## Nb₂W₂S₃Se₄Te in Cm
r2SCAN+D3(BJ) results
average nearest-neighbor distance around W (CN = 6): 2.531 Å
average nearest-neighbor distance around Nb (CN = 6): 2.549 Å

## Ti₂WMoSe₄Te₃S in Pm
PBE+D3(BJ) results
average nearest-neighbor distance around W (CN = 6): 2.634 Å
average nearest-neighbor distance around Ti (CN = 6): 2.623 Å

## NbWTi2O8 in Cm
DFT (r2SCAN) results
average nearest-neighbor distance around W (CN = 6): 1.995 Å
average nearest-neighbor distance around Nb (CN = 6): 2.054 Å

## ZrMoWN₃ in Cmc2₁
DFT (r2SCAN) results
average nearest-neighbor distance around W (CN = 6): 2.228 Å

## Hf3W3Mo2N8 in Pm
DFT (LDA) results
average nearest-neighbor distance around W (CN = 6): 2.180 Å
average nearest-neighbor distance around Hf (CN = 6): 2.208 Å